Computed values

Hf₂Se₃ [C2/m] by HSE06 => calculated band gap 0.00 eV
Cu₃BaO₄ [Cmmm], [100] axis strained by -2.25%, remaining dimensions unchanged by PBEsol (remark: doubtful) => calculated band gap 0.00 eV
VHf₃C₃N [Cm], cell parameters taken from Ti₃VC₃N by PBEsol => calculated band gap 0.00 eV
Ir2Ni [P-3m1] by HSE12s => calculated band gap 0.00 eV
InCu₂TlCl₆ [R3̄], under uniaxial strain of -0.75% in the [112̄0] direction by WC => calculated band gap 1.35 eV
rock-salt CoO [Fm3̄m] by LAK (remark: not the ground state) => calculated band gap 0.00 eV
pyrochlore-type Sc₂Si₂O₇, sheared by +6.75% between the [001] and [110] axes by HSE03 => calculated band gap 5.12 eV
InB3N4 [Amm2] by PBEsol => calculated band gap 0.89 eV
SnC [R3m] by r²SCANh => calculated band gap 1.65 eV
Zn₂AuPtLa [P4/nmm] by PBEsol => calculated band gap 0.00 eV
Cd₂ZnMg₃S₄Se₂ [P1] by evGW0@r²SCAN => calculated band gap 3.82 eV
A15 AuV₃, under uniaxial strain of +0.5% in the [001] direction by AM05 => calculated band gap 0.00 eV [experiment: unstrained AuV3 (A15, Pm-3n): band gap = 0 eV (a metal, no gap)]
CoAu3C6N6 [P-31m] by HSE06 => calculated band gap 4.32 eV
NbNi [Pmma], +2.4% uniaxial strain along [001] by HSE06 => calculated band gap 0.00 eV
ZrTi5C4 [P3m1] by HSE06 => calculated band gap 0.00 eV
ZnHgSSe [R3m] by HSE06 => calculated band gap 0.73 eV
wolframite-type TaInO₄ by r²SCAN => calculated band gap 4.21 eV
Ag₆Ni [I4/mmm] by EV93 => calculated band gap 0.00 eV
GaAlZnLaGe [P4mm] by v2-sregTM => calculated band gap 0.00 eV
UNa₂O₄ [Pbam], sheared by +4.5% between the [010] and [100] axes by DD-r²SCANH+SOC => calculated band gap 4.83 eV
Ni3CuIn2 [P3m1], on the lattice of Au3CuIn2 by HISS => calculated band gap 0.00 eV
AlZnV₄C₂ [P6̄m2], [11̄00] axis strained by +3%, remaining dimensions unchanged by r²SCAN+D3(BJ) => calculated band gap 0.00 eV
GaAlAu₂Ti₂ [P4̄m2] by HSE06 => calculated band gap 1.02 eV
PdGeSe₄ [P2/m] by r²SCAN-L => calculated band gap 0.00 eV